Calculated properties

DFT-r2SCAN run on hexagonal Pd6AlSb2 [P-62m, #189] finished: intensity reflection coefficient at 450 nm = 53 %, intensity reflection coefficient at 550 nm = 61 %, intensity reflection coefficient at 633 nm = 59 %, intensity reflection coefficient at 650 nm = 58 %
DFT-r2SCAN run on hexagonal ScMgIr [P-62m, #189] finished: intensity reflection coefficient at 450 nm = 54 %, intensity reflection coefficient at 550 nm = 54 %, intensity reflection coefficient at 633 nm = 58 %, intensity reflection coefficient at 650 nm = 57 %
DFT-r2SCAN run on monoclinic Au7In2Ga2 [C2/m, #12] finished: intensity reflection coefficient at 450 nm = 73 %, intensity reflection coefficient at 550 nm = 72 %, intensity reflection coefficient at 633 nm = 73 %, intensity reflection coefficient at 650 nm = 74 %
DFT-r2SCAN run on monoclinic YSc2Mg8 [C2/m, #12] finished: intensity reflection coefficient at 450 nm = 62 %, intensity reflection coefficient at 550 nm = 66 %, intensity reflection coefficient at 633 nm = 66 %, intensity reflection coefficient at 650 nm = 66 %
DFT-r2SCAN run on tetragonal Ag3Au4In [I4/mmm, #139] finished: intensity reflection coefficient at 450 nm = 60 %, intensity reflection coefficient at 550 nm = 77 %, intensity reflection coefficient at 633 nm = 83 %, intensity reflection coefficient at 650 nm = 85 %
DFT-r2SCAN run on RhPt7 [Fm-3m] finished: intensity reflection coefficient at 450 nm = 72 %, intensity reflection coefficient at 550 nm = 77 %, intensity reflection coefficient at 633 nm = 77 %, intensity reflection coefficient at 650 nm = 78 %
DFT-r2SCAN run on Pd2PtP [Pnma] finished: intensity reflection coefficient at 450 nm = 43 %, intensity reflection coefficient at 550 nm = 50 %, intensity reflection coefficient at 633 nm = 57 %, intensity reflection coefficient at 650 nm = 58 %
DFT-r2SCAN run on orthorhombic NpRu2RhB2 [Cmmm, #65] finished: intensity reflection coefficient at 450 nm = 48 %, intensity reflection coefficient at 550 nm = 49 %, intensity reflection coefficient at 633 nm = 55 %, intensity reflection coefficient at 650 nm = 56 %